Computed values

Formula, Symmetry, System, Method, Result
NbMoN₂I₂, P6̄m2, -, PBE+D3(BJ), lattice constant a 3.225 angstrom; c-axis lattice parameter 11.29 angstrom; crystal density 7.686 g/cm3; mean nearest-neighbor separation 2.456 angstrom
PbSi₅Ge₆, P3m1, -, PBE, lattice constant a 4.015 angstrom; c-axis lattice parameter 20.17 angstrom; crystal density 4.619 g/cm3; mean nearest-neighbor separation 2.455 angstrom
BiSbO4, P-1, at 5 GPa, PBEsol, lattice constant a 5.510 angstrom; unit-cell edge length b 7.537 angstrom; c-axis lattice parameter 7.644 angstrom; crystal density 8.442 g/cm3; mean nearest-neighbor separation 2.021 angstrom
Sr₂CuCoO₆, P4/mmm, -, PBEsol, lattice constant a 3.812 angstrom; c-axis lattice parameter 7.596 angstrom; crystal density 5.923 g/cm3; mean nearest-neighbor separation 2.032 angstrom; shortest Cu–X distance (X in the first shell) 1.906 angstrom; longest Cu–X distance (X = first-shell neighbor) 1.976 angstrom
TaWMoN3, R3, +0.75% biaxial strain in the (0001) plane, PBE, lattice constant a 5.068 angstrom; c-axis lattice parameter 8.574 angstrom; crystal density 13.13 g/cm3; mean nearest-neighbor separation 2.203 angstrom; shortest N–X distance (X in the first shell) 2.199 angstrom; longest N–X distance (X = first-shell neighbor) 2.222 angstrom
Na₃V₃CrO₈, C2/m, -, PBE+U, lattice constant a 10.49 angstrom; unit-cell edge length b 5.960 angstrom; c-axis lattice parameter 6.529 angstrom; angle between the a and c axes of the conventional cell 122.4 °
Cd₂V₄O₉F₂, Cm, -, PBE+U, lattice constant a 14.90 angstrom; unit-cell edge length b 3.817 angstrom; c-axis lattice parameter 10.07 angstrom; angle between the a and c axes of the conventional cell 132.4 °
Zn₂SSe, P3m1, +1.5% uniaxial deformation along [112̄0], PBE, lattice constant a 3.940 angstrom; c-axis lattice parameter 6.458 angstrom; crystal density 4.578 g/cm3; mean nearest-neighbor separation 2.389 angstrom; shortest S–X distance (X in the first shell) 2.359 angstrom; longest S–X distance (X = first-shell neighbor) 2.403 angstrom